DFT results

RPBE ΔSCF on r²SCAN+rVV10 geometries gives a surface Pt atom (bonded to 9 Pt, and to N of the adsorbate; 0.2 Å above the adsorbate-free surface's top heavy atom; one of 2 alike) beside intact adsorbed SiMe2(NMe2)2 on adsorbate-free Pt(111) (adsorbed at an areal density of 0.94/nm²) (remark: its lab check passed, but had no case like this) a Pt 4f7/2 BE (vs. E_F, one-point calibration to experiment) of 71.06 eV and a Pt 4f7/2 chemical shift referenced to the substrate's own Pt 4f7/2 line of 0.00 eV.